α-cristobalite SiO2(101) slab bearing 4.9 single silanols (≡Si-OH) per square nanometer of surface, band of the bend of OH bonded to Hf (mixed with the bend of OH bonded to Hf and Si; Hf-O stretch of OH bonded to Hf; the lower in wavenumber of 2 such; one mode per cell) at the reacting site after the step Hf-O-H* + SiMe3(NMe2) → Hf-O-SiMe3* + HNMe2 (earlier: HfCl4 binds at O-H and loses Cl as HCl, then H2O replaces the grafted group's Cl with OH, releasing HCl (three times)), lateral cell size 1.6 nm²
functional: DFT-PBEsol
remark: not checked against measurements; another conformer than in r2SCAN+rVV10; a dipole slope is far from the other methods'; the product may have lower forms; less sure, as it couples to atoms that were held
infrared intensity (per cell, field normal to the surface): 9.6 km/mol